Computed values

Compound	System	Theory	Remark	Lower limit of log10 of the uptake rate on Mo(110) over that on fluorinated SiO2 (250 °C)	Lower limit of log10 of the uptake rate on Mo(110) over that on fluorinated SiO2 (400 °C)	Lower limit of log10 of the uptake rate on Mo(110) over that on fluorinated SiO2 (550 °C)	Upper limit of log10 of the uptake rate on Mo(110) over that on fluorinated SiO2 (250 °C)	Upper limit of log10 of the uptake rate on Mo(110) over that on fluorinated SiO2 (400 °C)	Upper limit of log10 of the uptake rate on Mo(110) over that on fluorinated SiO2 (550 °C)
bare Mo(110) versus amorphous SiO2 with 4.1 F per nm²	initial uptake of MoCl5 with no inhibitor, under 10 Pa of precursor	transition-state theory on rev-vdW-DF2//r²SCAN+rVV10 (no better than guessing on published processes)	this method missed its lab check on sticking probabilities; first steps on ideal surfaces, not a film's selectivity; one patch of a glass that a learned potential made; the limits are for a further step that takes 1 s or no time; the slab has a lower form; this approach missed its lab check on selectivity; uptake on Mo(110) may be too high	11.5	10.1	9.1	15.2	15.8	16.2